First-principles data

## fluorinated MgO(111), with 13.1 bridging F per nm², Al atom (bonded to 3 Cl, and to F of the surface) of intact adsorbed AlCl3, coverage 1.09 × 10¹⁴ cm⁻²
PBEsol ΔSCF on r²SCAN+rVV10 geometries results
remark: not checked against measurements
ΔBE(Al 2p3/2) vs. gas-phase AlCl3 (reference Al bonded to 3 Cl): -1.89 eV

## CH2N(ads) → CH2(ads) + N(ads) on the Ru(10-15) surface
harmonic transition-state theory on rev-vdW-DF2 results
remark: this method missed its lab check on barriers
lg(k_fwd/s⁻¹) at 200 °C: 4.3
lg(k_fwd/s⁻¹) at 300 °C: 5.9
lg(k_fwd/s⁻¹) at 400 °C: 7.0
log10 k_b (s⁻¹ per site, unit coverages) at 300 °C: 2.3

## TiN (space group #225), migration of the Fe interstitial
r2SCAN results
remark: not checked against measurements
E_m (3D): 0.79 eV
dissolution energy of Fe at the rate-limiting saddle point (reference: bulk iron): 7.77 eV

## bare β-Si3N4(0001), etch step *NH2 + *NH → *N + NH3(g) (NH3 forming from NH2 and a neighbouring NH; once the site has reacted with 3 HCl), 1.50 nm² cell
RPBE//r²SCAN+rVV10 results
remark: not checked against measurements; the initial surface may have a lower form; the surface is metastable, as it has a lower form
energy barrier: 1.10 eV
reverse activation energy from the adsorbed products: 1.35 eV
effective activation energy E_a,eff (largest uphill climb from any state to a later one, desorption included): 1.10 eV

## gaseous Sn(CH2Ph)Cl3⁺, doublet, cation of: (benzyl)trichlorotin
ωB97X-D3(BJ) results
Sn Hirshfeld charge: 0.60 e
Hirshfeld charge on the benzyl ligand: 0.71 e
least positive chlorine partial atomic charge (Hirshfeld): -0.11 e
highest net charge on an individual chlorine atom from Hirshfeld population analysis: -0.09 e
Hirshfeld spin population ρ_spin(Sn): 0.08
Hirshfeld spin population on the benzyl ligand: 0.86

## dissociation of HNSi into NH and Si in the gas phase, parent molecule: iminosilylene
r²SCAN-D4//ωB97X-D3(BJ) results
remark: not checked against measurements
dissociation energy at 0 K: 6.31 eV

## HfCp(NMe2)3 adsorbed on Ge(100)-(2×1), with one H on each dimer atom, coverage 0.78 per nm², intact
rev-vdW-DF2//r²SCAN+rVV10 results
remark: not checked against measurements
E_slab+ads − E_slab − E_ads,free: -0.61 eV

## LiF (space group #225), cleavage fracture on (110) planes, both surfaces Li–F terminated, initial interplanar distance 1.41 Å at the cleavage plane
r2SCAN results
remark: not checked against measurements
Griffith work of fracture after relaxation in a 1×1 in-plane cell (both fracture surfaces together): 1.903 J/m^2
sum of the unrelaxed surface energies of the two cleavage faces (γ_1 + γ_2): 2.10 J/m^2
peak tensile stress in unrelaxed cleavage: 15.1 GPa
opening δ at σ_max: 0.6 angstrom
rigid W_sep per broken bond: 0.37 eV

## AlN, layered hexagonal, buckling suppressed by constraint, cation-site dopants Zn (8.33%) and Si (8.33%), on a wurtzite-phase (0001) template at +2% epitaxial strain, single quasirandom Al40Zn4Si4N48 supercell
r²SCAN+rVV10 results
Q_Bader(Al), mean: 2.53 e
Q_Bader(Zn), mean: 1.14 e
Q_Bader(Si), mean: 3.18 e
Q_Bader(N), mean: -2.46 e

## amorphous mixed oxide of indium, gallium and zinc in the atomic proportions 5:1:3, O atom (bonded to 3 In; to 3 In and 1 Ga without the defect; 3.17 Å from the defect) at an O vacancy holding one H (charge +1; as H on metal; the missing O was bonded to 3 In and 1 Zn; nearest metals In at 1.9 Å, In at 2.5 Å, In at 2.5 Å, Zn at 2.6 Å and In at 3.3 Å)
r2SCAN results
remark: not checked against measurements; a learned potential made the glass; includes a lasting rearrangement of the glass; without the cell's charged background, about 0.2 eV higher per unit of positive charge; with the core hole its sign may differ
O 1s BE shift (initial state only) vs. mean O BE of the defect-free film: -0.10 eV
ΔE_B(O 1s, initial state) with respect to the same site in the defect-free cell: -0.07 eV

## breakup of free CoCl2(PH3)⁺ into the PH3⁺ fragment ion and its neutral partner CoCl2
ωB97M-V//ωB97X-D3(BJ) results
remark: not checked against measurements; a ground state's spin is unsure
reaction energy for dissociation at 0 K: 1.12 eV

## aqueous conversion of [Ni(CH2N5)(OH)(H2O)4] (octahedral, triplet, ligand bound by 1 ring N) to [Ni(CH2N5)(OH)(H2O)3] (trigonal bipyramidal, triplet, ligand bound by 1 ring N), balanced by liquid water; ligand, in any protonation state: 5-aminotetrazolate
PBE0-D3(BJ)/SMD//B3LYP-D4 with no outer waters results
remark: not checked against measurements
Gibbs energy change under standard-state conditions at 25 °C: 8.5 kJ mol⁻¹